Calculated properties

Formula  Space group  Case  Functional  Remark  Result  experimental value
Sn5ZnO6  Pmm2  +1% uniaxial deformation along [010]  GLLB-SC  -  hole eff. mass (directional harmonic avg.) 0.859 m0  -
NaBrF  I4/mmm  -  LDA  -  calculated lowest direct bandgap 0.877 eV  -
O'3-NaNiO2  C2/m  -  LDA  -  calculated band gap 0.0 eV  -
Al5InN6  P31m  -1.5% biaxial strain in the (0001) plane  PBEsol+D3(BJ)  -  volume 11 Å³/atom  -
TiSiC2  P3m1  -  LDA  doubtful  hole eff. mass (directional harmonic avg.) 1.450 m0  -
Mg3NiO4  Pm-3m  -  r2SCAN  doubtful  hole eff. mass (directional harmonic avg.) 1.184 m0  -
cuprite (dicopper oxide)  -  -  r2SCAN  -  electron effective mass m* 0.92 m0  electron mass 0.96 m_e
Ba2TaRuO6  P4/mmm  -1% uniaxial deformation along [100]  MACE-MPA-0 (machine-learned potential)  -  volume 14 Å³/atom  -